When SrPdP (P2$_{1}$3) is calculated with PET-OMat-S (machine-learned potential), the shear modulus (Hill average) is 20.83 GPa, the Young's modulus (Hill average) is 57.09 GPa, the elastic constant C11 is 92.17 GPa, the elastic constant C12 is 64.02 GPa, the elastic constant C44 is 27.09 GPa and the Poisson's ratio (Hill average) is 0.370.
When ZnTa$_{2}$O$_{6}$ (zinc tantalate) (Imm2) is calculated with MACE-MPA-0 (machine-learned potential), the shear modulus (Hill average) is 70.65 GPa, the Young's modulus (Hill average) is 186.3 GPa, the Poisson's ratio (Hill average) is 0.319, the longitudinal speed of sound in a polycrystal is 5.854 km/s, the transverse speed of sound in a polycrystal is 3.020 km/s and the elastic Debye temperature is 434.2 K.